Computed values

r2SCAN gives Mn3ZnO4 [P-43m] (remark: not the ground state) a net magnetic moment μ of 1.9 μB/atom.

PBEsol gives CrFe5Pd4 [Cmmm] (remark: doubtful) a net magnetic moment μ of 1.1 μB/atom.

HSE06 predicts that TaRhAuMn [I-4m2] has a net magnetic moment μ of 0.0 μB/atom.

PBEsol+U gives CdMn2SnO6 [R3] a net magnetic moment μ of 0.8 μB/atom.